Computed values

| Compound | Space group | System | Theory | Remark | Result |
|---|---|---|---|---|---|
| Sc2ZrAlC | P4/mmm | - | MS1 | - | density of states within about 0.2 eV of the Fermi level 0.382 states/eV per atom |
| Li2PbGeSe4 | I-42m | - | PET-OMat-S (machine-learned potential) | - | energy of formation -0.7 eV/atom |
| BaY | P-3m1 | - | HSE03+SOC | - | density of states within about 0.2 eV of the Fermi level 1.351 states/eV per atom |
| ZrTiTa4Mo6 | C2/m | at 5 GPa | DFT-r2SCAN | - | density of states within about 0.4 eV of the Fermi level 0.969 states/eV per atom |
| In3Sb2 | P-3m1 | - | DFT-HSE06 | doubtful: it includes the strain energy of another functional's geometry | energy of formation 0.0 eV/atom |
| Lu2Al2GaN5 | R-3m | -1.2% uniaxial strain along [1-100] | DFT-r2SCAN | - | energy relative to the unstrained cell 1.379 meV/atom; uniaxial stress, positive in tension -3.564 GPa |
| Cs2YbCl4 | I4/mmm | at 3 GPa | DFT-HSE06 | - | computed smallest direct gap 2.985 eV |
| BaScLiSSe2 | Cmcm | - | vdW-DF3-opt1 | - | volume 23 Å³/atom |